{"compound": "ordered Ge0.1Si0.9", "space_group": "R3m, #160", "system": "uniaxial strain ∥ [1-100]: -2%", "method": "DFT (PBE)", "remark": "doubtful: the gap is so narrow that the bands may be inverted", "hole effective mass (harmonic mean over directions) [m_e]": 0.207}